Calculated properties

bcc W(110)/tetragonal ZrO2(001) interface, fit 3 | r²SCAN+rVV10 with HSE06 band edges (remark: this method failed a lab check: a barrier's change between two metals on one substrate) | electron Schottky barrier 1.36 eV | hole Schottky barrier 4.33 eV
MnAs(10-10)/NaCl(100) stack | r²SCAN+rVV10 (remark: this method failed a lab check: work of separation) | separation work 0.210 J m⁻²
GaN with an Al0.5Si0.5O1.07N0.46 overlayer | r²SCAN with hybrid band edges (remark: a learned potential made the glass) | valence band discontinuity (barrier for holes) 0.423 eV
CaGeN2(110) grown on Ga2Te5(100) | r²SCAN+rVV10 with HSE06 band edges | valence band offset (CaGeN2 relative to Ga2Te5) 0.255 eV | conduction band offset (CaGeN2 relative to Ga2Te5) 2.77 eV
Sc3Si5 on ZnS(001) | r²SCAN with HSE06 band edges (remark: this method failed a lab check: a barrier's change between two contacts on one III–V crystal; this method failed a lab check: a barrier's change between two nitrides or other such compounds on Si or Ge) | electron Schottky barrier 1.29 eV | hole Schottky barrier 2.07 eV
Hf2Ta4N3 in P42/mnm, tetragonal, (211) slab | r²SCAN | surface energy 2.52 J m⁻²
Fm-3m CdF2(111) on Fm-3m HgF2(111) | r²SCAN+rVV10 with HSE06 band edges | valence band offset (CdF2 relative to HgF2) -0.713 eV | conduction band offset (CdF2 relative to HgF2) 2.03 eV
AlN(10-10)/RbDyO2(0001) stack | r²SCAN+rVV10 | separation work 0.317 J m⁻² | d_min (film–substrate) 3.20 angstrom | interfacial dipole energy 1.42 eV